First-principles data

At the rev-vdW-DF2 level, tetragonal Mn2Sb [P4/nmm] shows an energy of formation of 0.06 eV per atom. As measured, Mn2Sb (P4/nmm) has a formation enthalpy of -7.8 kcal/mol (298 K).

At the r2SCAN+rVV10 level, cubic Nb3Sn shows a cohesive energy of 6.20 eV per atom.